Calculated properties

- BiMg<sub>2</sub>Li in Fm-3m: r2SCAN theoretical electronic band gap 0.0 eV
- Ga<sub>2</sub>Mg<sub>2</sub>Ca in I4/mmm: r2SCAN theoretical electronic band gap 0.0 eV
- PtHgS<sub>2</sub> in I4<sub>1</sub>/a: r2SCAN+rVV10 theoretical electronic band gap 1.1 eV
- AgSbS<sub>2</sub> in R-3m: HSE06 theoretical electronic band gap 0.6 eV; vs observed: AgSbS2 (phase not stated): band gap 1.73 eV
- IrSn3As3 in Cm: HSE06 theoretical electronic band gap 0.8 eV
- Sn<sub>2</sub>InCsTe<sub>6</sub> in P1: HSE06 theoretical electronic band gap 1.8 eV
- calcium hexafluorosilicate in R-3m: r2SCAN theoretical electronic band gap 8.6 eV
- A-type Y<sub>2</sub>O<sub>3</sub> in P-3m1: r2SCAN theoretical electronic band gap 4.7 eV; vs observed: Y2O3 (Ia-3): band gap 5.6 eV (approximate value)
- CuScSi in P-62m: r2SCAN theoretical electronic band gap 0.0 eV
- Hg<sub>2</sub>GeSe<sub>4</sub> in I-4: HSE06 with spin-orbit coupling theoretical electronic band gap 1.1 eV; vs observed: band gap 1.17 eV (low-temperature tetragonal)
- Ge<sub>2</sub>As<sub>2</sub>Te<sub>5</sub> in P-3m1: HSE06 theoretical electronic band gap 0.5 eV
- MoTl<sub>2</sub>O<sub>2</sub>F<sub>4</sub> in Cm: DD-r2SCANH with spin-orbit coupling theoretical electronic band gap 5.3 eV
- MgAgKTe<sub>2</sub> in P3m1: r2SCAN+rVV10 theoretical electronic band gap 1.4 eV
- CaLi<sub>2</sub>Ge<sub>2</sub> in I4/mmm: r2SCAN+rVV10 theoretical electronic band gap 0.0 eV
- cubic perovskite MgCsH<sub>3</sub>: r2SCAN theoretical electronic band gap 2.5 eV
- TaNiTe5 in Cmcm: r2SCAN+rVV10 theoretical electronic band gap 0.0 eV
- RbBaAs in P63/mmc: r2SCAN+rVV10 theoretical electronic band gap 0.9 eV
- NaCuS in P-6m2: HSE06 theoretical electronic band gap 1.4 eV
- TeO2 in Pnma: r2SCAN+rVV10 theoretical electronic band gap 3.4 eV; vs observed: TeO2 (amorphous): optical gap 3.79 eV (bulk glass)
- L21 SnTiPd<sub>2</sub>: r2SCAN theoretical electronic band gap 0.0 eV
- AgKCl<sub>2</sub> in Pmn2<sub>1</sub>: r2SCAN+rVV10 theoretical electronic band gap 2.9 eV
- CsClF<sub>2</sub> in R-3m: DD-r2SCANH with spin-orbit coupling theoretical electronic band gap 8.5 eV
- SrNaAs in P-62m: HSE06 theoretical electronic band gap 1.6 eV
- InCaF<sub>3</sub> in R-3c: r2SCAN theoretical electronic band gap 3.5 eV